{"compound": "Zr₂AsP₃S₁₂", "space_group": "Pm", "method": "DFT (PBEsol)", "remark": "doubtful: it includes the strain energy of another functional's geometry", "energy of mixing from ZrP2S6 and ZrAs2S6 in the P42/m structure [meV/atom]": 1.303}